[r²SCAN] triclinic Sc2Si2O7(001) surface in P-1 (remark: with the H2O split): E_ads(H2O) on a metal or metalloid ion = -1.18 eV, adsorption energy difference (H2O minus NH3) at a metal or metalloid cation site = 0.05 eV
[HSE06] chalcopyrite BeGeP2: ΔEf = -0.35 eV atom⁻¹
[r²SCAN] hexagonal Ni3Zn in P6_3/mmc: ΔEf = -0.10 eV atom⁻¹
[HSE06] rhombohedral ScCl3 in R-3: theoretical energy band gap = 5.16 eV
[r²SCAN] rhombohedral Sc8MgTi9B36 in R-3m: ΔEf = -0.96 eV atom⁻¹
[r²SCAN] tetragonal YIn2Pb in P4/mmm: modulus of rigidity = 22 GPa, Young's modulus E = 58 GPa
[r²SCAN] tetragonal Pt5CdP in P4/mmm: modulus of rigidity = 67 GPa, Young's modulus E = 182 GPa
[r2SCAN+rVV10] monoclinic InGa7N8 in Cm: bulk modulus = 191 GPa
[r2SCAN+U] orthorhombic CaMnO3(012) surface: E_surf = 1.62 J/m2
[r2SCAN+DMFT at 600 K, paramagnetic] CuMnO2 in C2/m, double counting: following, kelvin: 600: largest long-time local moment (z component, paramagnetic DMFT) = 3.88 μ_B, largest instantaneous local magnetic moment along one axis from DMFT = 3.95 μ_B
[HSEsol] triclinic La11Au12GeBi16 in P1: D_calc = 11.31 g/cm^3, energy above the lowest-energy combination of other phases = 40 meV/atom
[r2SCAN+rVV10] Hg24Cd7CoSe32 in Cm (remark: the magnetic order is undecided): largest atomic magnetic moment = 2.34 μ_B, Js = 0.02 T, energy by which FM order is favored over the best competing order = -1 meV per magnetic atom
[r²SCAN] tetragonal Sc4ZrN5 in I4/m: net magnetization = 0.00 μB per atom
[r²SCAN] orthorhombic Tc6Co5Ga in Pmma: D_calc = 10.45 g/cm^3, energy above the lowest-energy combination of other phases = 95 meV/atom, cohesive energy (E_coh) = 5.30 eV atom⁻¹, total DOS at the Fermi energy = 0.75 per eV per atom
[r²SCAN] tetragonal Ba3GaO5 in I4/mcm: ΔEf = -2.52 eV atom⁻¹
[r2SCAN+rVV10] tetragonal HfSnO4 in I4_1/a: theoretical energy band gap = 3.85 eV